With r²SCAN, we obtain for the PtAg3(100) surface in Pm-3m an E_surf of 1.3 J/m^2.

With r2SCAN+rVV10, we obtain for Cu13Si2 in P-1 a volume per atom of 11 Å³ per atom.

With r²SCAN, we obtain for TiMn in Pm-3m (spin-unpolarized) a crystal density of 6.58 g/cm³, a cohesive energy per atom of 3.99 eV atom⁻¹ and a total density of states (TDOS) at E_F of 0.957 per eV per atom.

With r²SCAN, we obtain for ordered ZnGe0.5Si0.5As2 in I-4 a lattice contribution to the thermal conductivity along a at 300 K (Boltzmann transport, r2SCAN functional) of 19.42 W/(m·K), a lattice thermal conductivity along the b axis at 300 K (BTE, r2SCAN) of 19.42 W/(m·K), a κ_L along c at 300 K (r2SCAN-BTE) of 19.18 W/(m·K), a mean free path above which phonons carry half of the heat at 300 K (Boltzmann transport, r²SCAN) of 243.9 nm, an isotropic average of the lattice thermal conductivity tensor at 300 K without isotopic disorder (phonon Boltzmann equation, r2SCAN meta-GGA) of 20.02 W/(m·K) and a τ_4ph⁻¹/τ_tot⁻¹ for heat-carrying modes (r2SCAN-BTE, T = 300 K) of 8.9 %.

Calculations on W2As3 in C2/m with r²SCAN yield an intermediate-to-maximum principal plasma frequency ratio of 0.87, a flat-surface solar absorptance of 52 %, a T_vis (daylight, 200 nm thick film) of 0.00 %, a −Re(ε)/Im(ε) at a wavelength of 555 nm of 0.00, a reflectivity at 555 nm of 44 % and a reflectance difference between polarizations at 555 nm of 5 points.

Calculations on CoAl6Ge2 in P-62m with r2SCAN+rVV10 yield a calculated energy band gap of 0.0 eV.

Calculations on Sb2OSeS in C2/m with HSE06 yield a calculated minimum vertical gap between the valence and conduction bands of 1.64 eV.

Calculations on Ag3BiMg2O6 in R-3c (wavelength: 589) with HSE06 with independent particles yield an ε_∞ (HSE06-IPA) of 4.68.

Calculations on monoclinic SrAl2O4 with r²SCAN yield a largest principal value of the lattice thermal conductivity tensor at 300 K calculated with the r²SCAN functional of 2.88 W/(m·K).

With r²SCAN, we obtain for the (10-11) surface of Mn3Pt in P63/mmc an E_surf of 1.8 J/m^2.

Calculations on NaCuO in I4/mmm with r2SCAN+U yield a crystal density of 3.80 g/cm³ and an E_compound − E_competing phases of -57 meV atom⁻¹.

With r²SCAN, we obtain for weberite-type La3TaO7 in Cmcm a G of 72 GPa and a Young's modulus of elasticity of 183 GPa.

With r²SCAN, we obtain for CaBi2Se4 in Pm a G of 16 GPa and a Young's modulus of elasticity of 40 GPa.

Calculations on the (101) surface of CuAlTe2 in I-42d with r2SCAN+rVV10 yield an E_surf of 0.6 J/m^2.

With r²SCAN, we obtain for the ordered Mg0.25Hg0.75Te(100) surface in P-43m an ionisation energy of 5.5 eV.

Calculations on NiGaSn in F-43m with r²SCAN yield a width of the energy window where the principal components of Re ε differ in sign of 0.00 eV, a chroma of 14, a L* of 78.7, a colour coordinate a* of -8, a b* (yellowness/blueness) of -12 and a minimum plasma energy over polarizations of 7.40 eV.